Calculated properties

HSE06 with independent particles, at 589 nm run on monoclinic Mo2ZrO8 (space group No. 12), wavelength: 589 finished: HSE06 refractive index at 589 nm (for photon energies below the direct gap) = 2.02, HSE06 birefringence at 589 nm (if below the direct band gap) = 0.061
HSE06 with independent particles, at 589 nm run on orthorhombic TiBaO3 (space group No. 38), wavelength: 589 finished: HSE06 refractive index at 589 nm (for photon energies below the direct gap) = 2.20, HSE06 birefringence at 589 nm (if below the direct band gap) = 0.076